Be2SeS (space group No. 115) by rSCAN -> ΔE_f -1.09 eV per atom
TiCrMn2Rh12 (space group No. 139) by PET-OMat-S (machine-learned potential) -> ΔE_f -0.24 eV per atom
SrSbS4 (space group No. 2) by MACE-MPA-0 (machine-learned potential) (remark: doubtful: it relaxed to a cell whose proportions differ from the given one's by over 8%) -> ΔE_f -0.72 eV per atom
Fe3Mn2Pt4Ni3 (space group No. 10) by HSE06 (remark: not the ground state; doubtful: it includes the strain energy of another functional's geometry) -> ΔE_f -0.41 eV per atom
HgS (space group No. 160) by HSE06 (remark: doubtful: it includes the strain energy of another functional's geometry) -> ΔE_f -0.21 eV per atom; vs measured: HgS (phase not stated): formation enthalpy = -58.2 kJ/mol (298 K)
Mn3Pd11 (space group No. 12) by SevenNet-l3i5 (machine-learned potential) -> ΔE_f -0.19 eV per atom
La5Bi4Sb (space group No. 71) by r²SCAN -> ΔE_f -1.37 eV per atom
Pb3Cd2Se2Te3 (space group Immm) by r²SCAN -> ΔE_f -0.52 eV per atom
Pb4SnSe2Te3 (space group No. 160) by r²SCAN -> ΔE_f -0.52 eV per atom
Cu2ZrTe3 (space group No. 44) by r²SCAN+SOC (remark: doubtful: it includes the strain energy of another functional's geometry) -> ΔE_f -0.38 eV per atom
Zr3NbAl2C2 (space group P3m1) by HSE06 -> ΔE_f -0.76 eV per atom
AlB2-type CrB2 by LDA -> ΔE_f -0.38 eV per atom; vs measured: formation enthalpy = -130 kJ/mol (298 K)